Compound & Space group & Case & Theory & Result \\
\hline
Ni$_2$PtCo$_2$ & - & (001)-oriented film, thickness ≈ 8 Å, indexed as {110} in the underlying tetragonal cell & HSE06 & near-Fermi-level density of states (DOS, window half-width ≈ 0.2 eV) 0.224 states/eV per atom; DOS spin polarization near E$_F$ 5.92 %; largest atomic spin magnetic moment 2.532 Bohr magnetons \\
orthorhombic Al$_2$CuAu$_6$ & Fmmm & - & HSEsol & near-Fermi-level density of states (DOS, window half-width ≈ 0.2 eV) 0.238 states/eV per atom \\